Sr2HfSnO6 (P4/mbm) | DFT-PBE | highest zone-centre vibration of the computed cell 787.2 cm⁻¹ | energy relative to the I4/m order 6.741 meV/atom